Calculated properties

1. amorphous InGaZnO4, O atom (bonded to 1 In, 1 Ga and 1 Zn; 3.82 Å from the defect) at interstitial H (charge -1; as H on metal; nearest metals Ga at 1.6 Å, Ga at 2.1 Å, Zn at 3.3 Å, In at 3.3 Å and Ga at 3.3 Å): r²SCAN (remark: not checked against measurements; a learned potential made the glass; usually not the lowest form at this charge; without the cell's charged background, about 0.2 eV higher per unit of positive charge; with the core hole its sign may differ) O 1s XPS binding energy shift (initial-state approximation) referenced to the mean of all O sites in the defect-free film -0.61 eV, initial-state ΔBE(O 1s) vs. the same atom without the defect -0.32 eV